First-principles data

| formula | space group | method | result |
|---|---|---|---|
| shandite-type In2Rh3S2 | - | r²SCAN | minimum Rh–S interatomic distance 2.29 Å; minimum Rh–In interatomic distance 2.79 Å |
| V5Se4 | C2/m | r²SCAN | minimum V–Se interatomic distance 2.57 Å; smallest vanadium–vanadium separation d_min 2.57 Å |
| cubic La2O3 | Ia-3 | r²SCAN | minimum La–O interatomic distance 2.42 Å |
| wurtzstannite CdCu2GeS4 | - | r²SCAN | minimum Ge–S interatomic distance 2.24 Å; minimum Cu–S interatomic distance 2.29 Å; minimum Cd–S interatomic distance 2.54 Å |
| MoMg3N3 | #63 | r²SCAN | minimum Mo–N interatomic distance 1.92 Å; minimum Mg–N interatomic distance 2.14 Å |
| Y4TaN5 | I4 | r²SCAN | minimum Ta–N interatomic distance 2.00 Å; minimum Y–N interatomic distance 2.37 Å |
| Ac3Si2S8I | #15 | r2SCAN+rVV10 | minimum Si–S interatomic distance 2.11 Å; minimum Ac–S interatomic distance 3.01 Å; minimum Ac–I interatomic distance 3.46 Å |
| TaTi5C5 | #12 | r²SCAN | minimum Ti–C interatomic distance 2.05 Å; minimum Ta–C interatomic distance 2.17 Å |